α-SnO (space group P4/nmm) by r²SCAN+rVV10 (remark: doubtful: it includes the strain energy of another functional's geometry) -> total-energy difference E − E_Cmc21 -151.8 meV/atom
Al₂O₃ (space group R-3) by GGA-PBE (remark: doubtful: it includes the strain energy of another functional's geometry) -> total-energy difference E − E_Cmc21 8.29 meV/atom